Simulation summary

## ZnNi3O4 (Pm-3m), temperature: 300
r²SCAN+U results
r2SCAN+U BTE 4ph share of heat-carrying phonon scattering at T = 300 K: 7.4 %
phonon mean free path at 50% cumulative lattice thermal conductivity at 300 K (BTE, r2SCAN+U): 270.2 nm